Simulation summary

Task: estimate the r²SCAN with semicore states result for a Zn atom (bonded to 3 O at 1.87 to 1.91 Å) in amorphous In-Zn oxide (In:Zn = 1:3) (defect-free, quenched sample 3) (remark: such values missed their lab check; a learned potential made the glass).
Answer: nuclear quadrupole coupling constant C_Q of ⁶⁷Zn 52.1 MHz

Task: estimate the DFT (LDA) result for wurtzite GaN in which Mg replaces 18.8% of the cations and 6.25% of the N sites are left vacant for charge compensation (zero pressure, one Ga39Mg9N45 SQS, single-domain state) (remark: not checked against measurements).
Answer: elastic modulus C11 265 GPa, elastic modulus C12 112 GPa, elastic modulus C13 87 GPa, elastic modulus C33 298 GPa and elastic modulus C44 71 GPa

Q: What does optB88-vdW//rev-vdW-DF2 give for the reaction MoCl2* → MoCl* + Cl* on Mo(110) precovered with 7.1 N per nm² (1.12 nm² cell) (remark: the same calculation in rev-vdW-DF2 missed its lab check on clean surfaces' barriers; the saddle has no imaginary mode on a rigid slab; the layer rearranges into a higher form than its reference, and a lower one may exist)?
A: The change in transition-state energy from the clean surface, with both energies relative to the gas is 0.32 eV.

Task: estimate the r²SCAN-D4/SMD//B3LYP-D4 result for aqueous Si–N bond cleavage by HF2⁻ at a Si(NH2)-NH corner site of the Si4(NH)6 cage model of silicon nitride (other corners H-terminated) (microsolvated by 3 extra waters, 1 mol/L etchant, associative route) (remark: this method missed its lab check; the change with temperature is unreliable; ωB97M-V's Si-N barriers are far below those from measured etch rates).
Answer: common logarithm of the transition-state theory (TST) rate per bond per second in 1 molar etchant at 80 °C 6.3